SOGGA predicts that Ga2Pb2O5 (space group Immm, orthorhombic) (remark: doubtful) has a hole conductivity effective mass (directional harmonic mean) of 1.835 m_0.
rVV10 gives C4H9NO2Se (space group P-1, triclinic) (ε_[010] = +1%, uniaxial) (remark: doubtful) a hole conductivity effective mass (directional harmonic mean) of 2.413 m_0.